Q: What does SevenNet-l3i5 (machine-learned potential) give for orthorhombic MoPdPt (space group Cmmm, orthorhombic) (1 + 1 superlattice)?
A: The VRH shear modulus G is 59.15 GPa, the E_VRH is 162.8 GPa, the νH is 0.376, the longitudinal wave speed cL in a polycrystal is 4.564 km/s, the S-wave velocity of the polycrystalline material is 2.036 km/s and the Debye temperature (elastic) is 274.8 K.

Task: estimate the MACE-MPA-0 (machine-learned potential) result for tetragonal CaCdSi₂O₆ (space group P4/mmm, tetragonal) (1 + 1 superlattice).
Answer: VRH shear modulus G 140.3 GPa, E_VRH 348.6 GPa, νH 0.242, longitudinal wave speed cL in a polycrystal 8.757 km/s, S-wave velocity of the polycrystalline material 5.107 km/s and Debye temperature (elastic) 799.0 K

Q: What does PET-OMat-S (machine-learned potential) give for orthorhombic CaCe₃S₄ (space group Cmmm, orthorhombic)?
A: The VRH shear modulus G is 41.86 GPa, the E_VRH is 104.0 GPa, the highest Gamma-point phonon wavenumber of the calculated cell is 267.2 cm⁻¹, the νH is 0.242, the longitudinal wave speed cL in a polycrystal is 4.835 km/s and the S-wave velocity of the polycrystalline material is 2.820 km/s.

Task: estimate the PET-OMAD-S (machine-learned potential) result for TiNbPd4Al2 (space group P-3m1) (2 + 2 superlattice).
Answer: VRH shear modulus G 56.11 GPa, E_VRH 151.2 GPa, νH 0.347, longitudinal wave speed cL in a polycrystal 5.404 km/s, S-wave velocity of the polycrystalline material 2.615 km/s and Debye temperature (elastic) 349.5 K

Q: What does MACE-MPA-0 (machine-learned potential) give for monoclinic ordered Ta₀.₅Nb₀.₅As₂ (space group P2/c, monoclinic) (2 + 2 superlattice)?
A: The VRH shear modulus G is 81.22 GPa, the E_VRH is 205.6 GPa, the νH is 0.265, the longitudinal wave speed cL in a polycrystal is 5.395 km/s, the S-wave velocity of the polycrystalline material is 3.049 km/s and the Debye temperature (elastic) is 384.0 K.

Task: estimate the PET-MAD-S 1.6 (machine-learned potential) result for monoclinic ordered Sc₂ZnSe₀.₅S₀.₅ (space group C2/m, monoclinic) (2 + 2 superlattice).
Answer: VRH shear modulus G 44.16 GPa, E_VRH 111.3 GPa, νH 0.260, longitudinal wave speed cL in a polycrystal 5.478 km/s, S-wave velocity of the polycrystalline material 3.119 km/s and Debye temperature (elastic) 384.9 K

Task: estimate the SevenNet-0 (machine-learned potential) result for rhombohedral Hf₂Ti₃Rh (space group R3̄m, rhombohedral).
Answer: VRH shear modulus G 13.52 GPa, E_VRH 39.22 GPa, elastic tensor component C11 136.3 GPa, elastic tensor component C12 116.2 GPa, elastic tensor component C13 132.8 GPa and elastic tensor component C33 208.7 GPa

Task: estimate the r²SCAN result for tetragonal TiNbAl₂ (space group P4/mmm, tetragonal) (3 + 3 superlattice) (remark: doubtful).
Answer: VRH shear modulus G 78.70 GPa, E_VRH 198.4 GPa, νH 0.261, longitudinal wave speed cL in a polycrystal 7.016 km/s, S-wave velocity of the polycrystalline material 3.993 km/s and Debye temperature (elastic) 520.3 K

Task: estimate the PET-MAD-S 1.6 (machine-learned potential) result for orthorhombic LaPdAlGa (space group Amm2, orthorhombic) (1 + 1 superlattice).
Answer: VRH shear modulus G 24.69 GPa, E_VRH 66.37 GPa, highest Gamma-point phonon wavenumber of the calculated cell 268.9 cm⁻¹, νH 0.344, longitudinal wave speed cL in a polycrystal 3.970 km/s and S-wave velocity of the polycrystalline material 1.935 km/s

Q: What does SevenNet-l3i5 (machine-learned potential) give for NbVC2 (space group P4/mmm) (1 + 1 superlattice)?
A: The VRH shear modulus G is 157.7 GPa, the E_VRH is 405.2 GPa, the νH is 0.285, the longitudinal wave speed cL in a polycrystal is 8.865 km/s, the S-wave velocity of the polycrystalline material is 4.859 km/s and the Debye temperature (elastic) is 738.0 K.

Q: What does PET-MAD-S 1.6 (machine-learned potential) give for monoclinic Ba₂AgIrS₄ (space group C2/m, monoclinic) (1 + 1 superlattice)?
A: The VRH shear modulus G is 12.43 GPa, the E_VRH is 34.18 GPa, the highest Gamma-point phonon wavenumber of the calculated cell is 363.3 cm⁻¹, the νH is 0.375, the longitudinal wave speed cL in a polycrystal is 3.309 km/s and the S-wave velocity of the polycrystalline material is 1.482 km/s.

Task: estimate the SevenNet-0 (machine-learned potential) result for cubic TiNbCo₄ (space group F4̄3m, cubic) (1 + 1 superlattice).
Answer: VRH shear modulus G 54.69 GPa, E_VRH 150.1 GPa, highest Gamma-point phonon wavenumber of the calculated cell 357.7 cm⁻¹, νH 0.372, longitudinal wave speed cL in a polycrystal 5.683 km/s and S-wave velocity of the polycrystalline material 2.564 km/s